Simulation summary

r2SCAN predicts that the complex formed by substitutional Sc on the Si site and O at an interstitial site (Sc_Si–Oᵢ) in 4H-carborundum (polytype 4H, total charge Q = 0, local symmetry Cs) has a bond length O-C (at the defect) of 1.365 Å and a net spin moment of 1 μB.

r2SCAN+rVV10 gives an O atom (in C4H10AlO; bonded to C and Al, and to Cu of the surface) of the adsorbed product of the step AlMe2(OiPr) → AlMe(OiPr)* + Me* on bare Cu(111) (coverage 1.14 per nm²) (remark: the product may have lower forms) a bond length O-C of 1.44 Å, a bond length O-Al of 1.77 Å, a bond length O-Cu (to the surface) of 2.15 Å and a height above the adsorbate-free surface's top heavy atom of 2.3 Å.

r2SCAN+rVV10 predicts that an O atom (in C5O5W; bonded to C) of the adsorbed product of the step W(CO)6 → W(CO)5* + CO* on clean TiN(100) surface (areal coverage of 0.86 per square nanometer) (remark: the program warned about the relaxation's electronic state; the product may have lower forms) has a bond length O-C of 1.15 Å and a height above the adsorbate-free surface's top heavy atom of 6.4 Å.

r2SCAN+rVV10 gives an O atom (bonded to C, and to Ga of the surface; accepting an H bond from O) of intact adsorbed hexafluoroacetylacetone (enol) on bare In0.5Ga0.5As(110) (coverage 0.69 per nm²) (remark: the alloy is an ordered stand-in) a bond length O-C of 1.32 Å, a bond length O-Ga (to the surface) of 1.94 Å, a hydrogen-bond length from H to its acceptor (accepted from O) of 1.63 Å and a height above the adsorbate-free surface's top heavy atom of 1.2 Å.

r2SCAN+rVV10 gives an O atom (bonded to C and Si, and to Hf of the surface) of intact adsorbed SiMe3(OMe) on HfO₂(-111) (monoclinic, fluorinated, F coverage 18.3 nm⁻²) (areal coverage of 0.76 per square nanometer) (remark: the surface is metastable, as it has a lower form; a bond of the surface opens) a bond length O-C of 1.47 Å, a bond length O-Si of 1.78 Å, a bond length O-Hf (to the surface) of 2.15 Å and a height above the adsorbate-free surface's top heavy atom of 1.1 Å.

r2SCAN+rVV10 predicts that an O atom (in a molecule with no bond to the surface; bonded to C and Si; one of 3 alike) of intact adsorbed Si(nPr)(OMe)3 on α-cristobalite SiO₂(101) slab terminated by 2.4 Me3SiO and 2.4 OH groups per nm² of surface (areal coverage of 0.61 per square nanometer) (remark: one of several forms of this termination) has a bond length O-C of 1.42 Å, a bond length O-Si of 1.64 Å and a height above the adsorbate-free surface's top heavy atom of 0.6 Å.

r2SCAN+rVV10 predicts that an O atom (in CO; bonded to C) of reacted CO (inserted into a surface Si-N bond) on a-Si₃N₄ carrying 4.3 F and 4.3 NH per square nanometre (areal coverage of 0.86 per square nanometer) (remark: one small patch, and a learned potential made the glass; the surface is metastable, as it has a lower form; other products may be lower) has a bond length O-C of 1.22 Å and a height above the adsorbate-free surface's top heavy atom of 0.6 Å.

r2SCAN+rVV10 gives an O atom (bonded to C and Si) of intact adsorbed Si(OEt)4 on hydroxylated monoclinic ZrO2(-111), with 4.5 bridging OH per nm² (coverage 0.75 per nm²) (remark: a bond of the surface opens) a bond length O-C of 1.41 Å, a bond length O-Si of 1.69 Å and a height above the adsorbate-free surface's top heavy atom of 2.6 Å.

r2SCAN+rVV10 gives an O atom (bonded to C and Si, and to Mo of the surface; one of 3 alike) of intact adsorbed Si(nPr)(OMe)3 on adsorbate-free Mo (110) facet (areal coverage of 0.65 per square nanometer) (remark: at best metastable, as a reacted form is lower) a bond length O-C of 1.45 Å, a bond length O-Si of 1.66 Å, a bond length O-Mo (to the surface) of 2.34 Å and a height above the adsorbate-free surface's top heavy atom of 2.4 Å.